Task: estimate the DFT-PBEsol result for the (001) surface of Na3HoCl6 (space group P21/c) (5.0 Å film).
Answer: specific surface energy 0.2 J/m^2